First-principles data

Crystal; Space group; Case; Theory; Calculated VBM–CBM gap [eV]; experiment
CeO; Fm-3m; -; PBE+SOC; 0.00; -
thallium iodide; Cmcm; -; HSE06@PBE; 2.52; band gap 2.8 eV
Li4Tl3GaSe8; R3m; at the lattice parameters of Li4In3GaSe8; GGA-PBEsol; 0.00; -
W3Re; P2/m; +2% biaxial strain in the (001) plane, other dimensions held; r²SCAN; 0.00; unstrained W3Re (A15, Pm-3n): band gap 0 eV (a metal, no gap)